{"formula": "rhombohedral LAO", "case": "N atom occupying an O lattice site adjacent to a vacancy on the Al sublattice (NO–VAl), lowest-energy configuration for each charge state", "xc": "DFT-r2SCAN", "remark": "not checked against measurements", "(+/2+) level relative to the valence band maximum [eV]": 0.96}
{"formula": "MgZn3Se4", "sg": "P-43m", "case": "C atom occupying a Zn lattice site (CZn), alloy with an ordered atomic arrangement", "xc": "DFT-r2SCAN", "distance between C and its nearest neighbor Se in the +1 charge state [angstrom]": 1.98, "C dopant offset from the lattice site at q = +1 [angstrom]": 0.44, "distance between C and its nearest neighbor Se in the -1 charge state [angstrom]": 1.97, "C dopant offset from the lattice site at q = -1 [angstrom]": 1.58, "distance between C and its nearest neighbor Se in the -2 charge state [angstrom]": 1.83, "C dopant offset from the lattice site at q = -2 [angstrom]": 2.16}
{"formula": "fluorinated TiO2 anatase (101), 5.2 terminal and 5.2 bridging F atoms per nm²", "case": "etch step *TiF + *O + HF(g) + HF(g) → *TiF-F + *O-H + HF(g), where F is shared with Ti (HF splitting its H-F bond over TiF and O, with a second HF as the proton's relay), at a site with one Ti that starts bonded to O at 1.86, O at 1.93, O at 1.93, O at 1.96, O at 2.00 and F at 1.98 Å, 1.16 nm² cell", "xc": "HSE06-D3(BJ)//r2SCAN+rVV10", "remark": "not checked against measurements; an adsorbed atom ends beneath the surface", "rxn energy (sep. reactants → sep. products, best site found) [eV]": 0.64}
{"formula": "amorphous Ga-Zn oxide (Ga:Zn = 1:1)", "case": "Zn atom (with a share of the trapped electrons; neighbours O at 1.90 and 2.09 Å; nearest metal Zn at 2.62 Å; 1.56 Å from the defect) at an O vacancy (charge 0; the missing O was bonded to 1 Ga and 3 Zn; nearest metals Zn at 1.6 Å, Zn at 1.6 Å, Zn at 1.9 Å, Ga at 2.2 Å and Ga at 3.2 Å)", "xc": "LAK ΔSCF on r2SCAN geometries", "remark": "not checked against measurements; a learned potential made the glass", "Zn 2p chemical shift in binding energy, referenced to the average of all Zn sites in the defect-free film [eV]": 0.55}
{"formula": "elementary step N2O* → NO* + N* on CH2CHCH2-covered Ir(111) with 2.9 preadsorbed CH2CHCH2 per nm²", "case": "1.03 nm² of surface per periodic cell", "xc": "rev-vdW-DF2", "remark": "the barrier may be far too high, as the path may not begin at the reactant's lowest pose", "TS bond distance of the cleaving N–N bond [angstrom]": 1.63, "imaginary frequency of the transition state (magnitude, rigid slab) [cm-1]": 294, "Bader charge on the adsorbate in the transition state (net) [e]": -1.16, "ΔZPE‡ (forward) [eV]": -0.04}
{"formula": "otherwise H-covered diamond(110)", "case": "reaction H(g) + F* → HF(g) (abstraction by a radical) at a surface C atom, a neighbouring C bears H, 1.07 nm² cell", "xc": "r2SCAN+rVV10", "remark": "not checked against measurements", "energy of adsorption before reaction, with negative values for bound states [eV]": -0.08, "reaction energy from separated reactants to separated products [eV]": -1.20, "energy of the adsorbed products relative to the separated reactants, before desorption [eV]": -1.25, "product desorption energy [eV]": 0.06}
{"formula": "added fluorine atom in amorphous TaC", "case": "average over simulation cells", "xc": "DFT-r2SCAN", "remark": "not checked against measurements; the glass itself settled at a site, which makes this unsure; a most stable site has a host atom moved to another place, and a lower one may have been missed; a site's energy may be too low, if the glass itself settled; a learned potential made the glass", "zero-point correction to the solution energy at the most stable site from F2 gas [eV]": 0.02}
{"formula": "Rh(111) (clean surface)", "case": "ordered monolayer of the carboxylic acid C13H23F3O2 (R-COOH → RCOO* + ½ H2, R = 12,12,12-trifluorododecyl), 4.6 × 10¹⁴ molecules/cm², 2 per cell", "xc": "optB88-vdW on rev-vdW-DF2 geometries", "remark": "this kind of calculation missed its lab check; such changes were mostly too negative; noisy by about 0.05 eV", "work function shift relative to the uncoated surface [eV]": 0.11}
{"formula": "the gas-phase oxidative addition Pt(CH2CHCH2)2 + CH4 → PtH(CH2CHCH2)2(CH3)", "xc": "PBE0-D3(BJ)//ωB97X-D3(BJ)", "remark": "the same calculation in ωB97M-V missed its lab check on transition metals' reaction enthalpies; a species has a lower, rearranged form", "enthalpy change from reactants to products at 298 K [kJ/mol]": 111.5}
{"formula": "Be-substituted polar orthorhombic Hf0.5Zr0.5O2 with Be on 3.12% of cation sites and 1.56% of the O sites vacant to compensate it", "case": "(001) thin film, in-plane biaxial strain 0%, one Zr16Hf15BeO63 quasirandom supercell, homogeneous ferroelectric switching along the Pbcm path in which O²⁻ penetrates the cation planes", "xc": "r2SCAN+rVV10", "average anion displacement relative to the cations [angstrom]": 0.779, "effective charge per anion over the polarization reversal path [e]": -1.95}
{"formula": "AP-stacked bilayer HfS2 along the sliding path from AbC AcB to AbC BaC", "case": "under a normal load of 1 GPa, stacking sequence read from the bottom, uppercase = anion", "xc": "rev-vdW-DF2", "remark": "not checked against measurements; this method probably binds layers somewhat too strongly", "sliding energy barrier [meV per unit cell]": 17.25, "interlayer slip barrier per unit interface area [meV Å⁻²]": 1.522}
{"formula": "monoclinic hafnia", "sg": "P2_1/c", "case": "Sn atom occupying a Hf lattice site adjacent to a W atom occupying a Hf lattice site (SnHf–WHf), charge +1, spin 1/2, about C1 symmetry, nucleus: W with 7 O at 1.93 to 2.21 Å, part of the defect and with the most spin", "xc": "PBEsol on HSE06 geometries", "remark": "transition-metal guests' couplings missed their lab check; the orbital term is left out, and may be large; the isotropic part lacks core polarization", "anisotropic ¹⁸³W hyperfine coupling constant b (A∥ = a + 2b) [MHz]": 35.4}
{"formula": "Si(100)(2×1) with 0.5 ML OH and 0.5 ML H paired on each dimer, with OH confined to one side of the row", "case": "F atom (bonded to Ta; F-Ta 1.90 Å; one of 4 alike) of intact adsorbed TaF5, coverage 0.85 × 10¹⁴ cm⁻²", "xc": "PBEsol ΔSCF on r2SCAN+rVV10 geometries", "remark": "not checked against measurements; the surface is metastable, as it has a lower form", "F 1s binding energy shift with respect to the mean F bonded to Ta in the free TaF5 molecule (5 atoms) [eV]": -3.30}
{"formula": "otherwise hydrogen-saturated 2×1 germanium (001) surface", "case": "band of the symmetric B-H stretch of BH2 bonded to two Ge (one mode per cell) at the reacting site after the step B2H6(g) → BH3* + BH3(g) (at the two atoms of one dimer (bare Ge and bare Ge)), cell covering 2.6 square nanometres", "xc": "DFT-PBEsol", "remark": "the product may have lower forms", "mean length of the bonds involved in the stretch [angstrom]": 1.208}
{"formula": "cubic boron arsenide", "case": "As-on-B antisite defect adjacent to a C atom occupying an As lattice site (AsB–CAs), charge state -1", "xc": "DFT-r2SCAN", "remark": "such values missed their lab check, which had only other elements; one k-point can split like atoms by about 0.3 eV", "boron 1s initial-state chemical shift in binding energy, referenced to the perfect lattice and averaged over the 2 atoms in the lower-valued of 2 distinct sets lying 2.1 Å from the centre of the defect [eV]": -0.34, "initial-state B 1s core-level shift (CLS, binding-energy scale) from pristine bulk for one atom in the shell 2.1 Å from the defect center, higher in value of the shell's 2 site classes [eV]": -0.18, "mean initial-state B 1s binding energy shift of 3 atoms at 4.1 Å from the defect centre, relative to the pristine crystal [eV]": -0.44, "initial-state B 1s core-level binding energy shift relative to the pristine crystal for an atom 4.5 Å from the defect center [eV]": -0.43}
{"formula": "amorphous In-Ga-Zn oxide (In:Ga:Zn = 1:3:2)", "case": "Ga atom (bonded to 4 O; to 5 O without the defect; 2.00 Å from the defect) at an O vacancy (charge 0; the missing O was bonded to 1 In, 1 Ga and 2 Zn; nearest metals In at 1.5 Å, Zn at 1.8 Å, Ga at 2.0 Å, Zn at 2.5 Å and Ga at 3.6 Å)", "xc": "DFT-r2SCAN", "remark": "such values missed their lab check; a learned potential made the glass", "⁷¹Ga QCC (C_Q) [MHz]": 17.9, "electric field gradient asymmetry parameter": 0.50}
{"formula": "alpha-molybdenum ditelluride", "case": "Fe atom occupying a Mo lattice site (FeMo)", "xc": "r2SCAN+rVV10 with HSE06 band edges", "remark": "this method missed its lab check on levels", "zero-phonon line (ZPL) for hole capture at q = -1 [eV]": 0.76, "lattice relaxation energy for hole capture by the -1 charge state [eV]": 0.04, "emission linewidth at room temperature for hole capture by the -1 charge state [eV]": 0.10}
{"formula": "ruthenium monosilicide (RuSi)", "sg": "Pm-3m", "case": "Ag atom occupying a Ru lattice site (AgRu)", "xc": "DFT-r2SCAN", "Ag Bader charge [e]": -0.24, "atomic magnetic moment of silver [Bohr magnetons]": 0, "defect relaxation volume [Å³]": 6.6, "shortest Ag-Si interatomic distance [angstrom]": 2.62, "shortest Ag-Ru interatomic distance [angstrom]": 2.91}
{"formula": "third transition state in the aqueous cleavage of the Si-O bond of Si(OH)3-OAl(OH)3⁻ (a cluster model of a silicate of Al) by F⁻", "case": "3 further explicit waters, etchant at 1 mol/L, associative path; at this point: Si-O breaks", "xc": "B3LYP-D4/C-PCM", "remark": "continuum solvation is poor at so high a charge", "silicon–oxygen separation along the bond to the leaving group [angstrom]": 2.288, "absolute value of the imaginary frequency [cm-1]": 155}
{"formula": "monoclinic zirconium dioxide", "case": "Ge atom occupying a Zr lattice site adjacent to a Ge atom occupying a Zr lattice site (GeZr–GeZr), charge -1, spin 1/2, about C1 symmetry, nucleus: O with 3 Zr at 2.13 to 2.18 Å, 2.54 Å from the atom with the most spin", "xc": "DD-PBE0 on HSE06 geometries", "remark": "this charge is never the stable one", "isotropic hyperfine parameter a for ¹⁷O [MHz]": -71.0, "¹⁷O anisotropic HFCC A_aniso (A∥ = A_iso + 2A_aniso) [MHz]": -12.9, "quadrupolar coupling constant χ of oxygen-17 [MHz]": -0.62, "Voronoi spin population of the atom [electrons]": 0.093}
{"formula": "Ti substituting for Al at the Σ5 (210)[001] symmetric tilt grain boundary in CsCl-type NiAl", "case": "1.36 solute atoms per nm²", "xc": "RPBE", "remark": "not checked against measurements", "ΔE_seg, most stable site, referenced to the like site in bulk NiAl (negative for binding) [eV]": -0.56}
{"formula": "isolated Rh adatom on Hf(0001)", "xc": "transition-state theory on PBEsol", "remark": "the same calculation in r2SCAN+rVV10 missed its lab check on barriers", "rate constant k_hop(25 °C) per path, easiest direction [s⁻¹]": 1.7e+06, "rate constant k_hop(100 °C) per path, easiest direction [s⁻¹]": 3.1e+07, "rate constant k_hop(250 °C) per path, easiest direction [s⁻¹]": 8.4e+08, "rate constant k_hop(400 °C) per path, easiest direction [s⁻¹]": 5.2e+09}
{"formula": "SiO2 on a 4H-SiC(11-20) substrate", "case": "C atom (bonded to 3 Si at 1.79 to 1.80 Å; 2.1 Å from the defect's centre; 3.6 Å into the 4H-SiC from the interface) at a Si vacancy (charge -2; spin moment 2 μB; 5.3 Å into the 4H-SiC from the interface) in a stack", "xc": "HSE06 ΔSCF", "remark": "atoms' shifts narrowly missed their lab check; one small model of the interface; the mean of any spin-split line", "ΔBE(C 1s) vs. the interior average of defect-free 4H-SiC [eV]": -2.55}
{"formula": "HZO (HfZrO4)", "sg": "P2_1", "case": "Zn atom occupying a Zr lattice site (ZnZr), ordered compound, μ_i set to the pure elements", "xc": "DFT-HSE06", "remark": "a hybrid suits this metal reservoir poorly; not checked against measurements", "E_form (E_F at midgap) [eV]": 7.12, "favoured charge state with the Fermi energy at the middle of the band gap [e]": -2, "defect formation energy ΔH_D,q (q = 0, E_F = E_V) [eV]": 10.06, "defect formation energy ΔH_D,q (q = -2, E_F = E_V) [eV]": 12.86}